Calculated properties

InB3O6 [Ibam] by DD-r²SCANH with spin-orbit coupling => theoretical Eg 6.0 eV
Mo (100)/Ta2Se (001) interface by r²SCAN+rVV10 => ideal work of separation 1.93 J m-2, shortest film–substrate distance 2.43 Å, contact potential difference (CPD) 0.424 eV